DFT results

With r2SCAN meta-GGA, we obtain for Mg at the (10-13)[1-210] symmetric tilt grain boundary in hcp Ru (occupying Ru lattice sites, 1.5 solutes per nm²) a shortest Mg–Ru interatomic distance of 2.76 angstrom, a Mg solute Bader net charge of 1.60 e and a change in grain boundary normal expansion with respect to the clean boundary of 0.03 angstrom.